BaSi5 (Imma)
functional: r2SCAN+rVV10
V/N: 20.6 Å³/atom

double perovskite Sr2YSbO6
functional: r2SCAN
V/N: 14.1 Å³/atom

Be2Ga2O5 (P21)
functional: r2SCAN
V/N: 10.0 Å³/atom

Sc3O3(BO3) (P63/m)
functional: r2SCAN
V/N: 11.9 Å³/atom